Calculated properties

| Compound | Symmetry | Case | Functional | Remark | Energy of formation [eV] |
|---|---|---|---|---|---|
| HAl5O8 | P63mc, no. 186 | neutral oxygen vacancy (site 4 of 4), relative to the pure elements, supercell of 28 atoms | rSCAN | doubtful: it includes the strain energy of another functional's geometry | 7.3 |
| hcp yttrium | - | neutral yttrium interstitial, relative to the pure elements, supercell of 36 atoms | PET-OMat-S (machine-learned potential) | - | 2.6 |
| ZrTaC2 | P4/mmm, no. 123 | neutral antisite tantalum on the zirconium sublattice, relative to the pure elements, supercell of 32 atoms | PBE | - | 0.5 |
| half-Heusler TiPtGe | F-43m | neutral Ti vacancy, 24-atom cell, from the pure elements | PBE | - | 4.0 |